Simulation summary

formula  case  theory  remark  result
O vacancy with 2 H atoms added near the interface between orthorhombic Hf$_{0.5}$Zr$_{0.5}$O$_{2}$(100) and amorphous SiO$_{2}$  in orthorhombic Hf$_{0.5}$Zr$_{0.5}$O$_{2}$, 3.0 Å from interface 1  HSE06 hybrid DFT  one site in one model  total spin magnetization in charge state -1 1 μ_B; max. Hirshfeld spin per atom (Zr, q = -1) 0.59 μ_B
diamond (C)  Be$_{C}$-V$_{C}$, charge -1, spin 1/2, about Cs symmetry, nucleus: C with 3 C at 1.50 to 1.53 Å and 1 Be at 1.81 Å, 2.97 Å from the atom with the most spin, mean of 2 alike  PBEsol on HSE06 geometries  -  A$_{iso}$(¹³C) 7.08 MHz; ¹³C anisotropic hyperfine parameter b (A∥ = a + 2b) 1.62 MHz; Voronoi spin population of the atom 0.011 electrons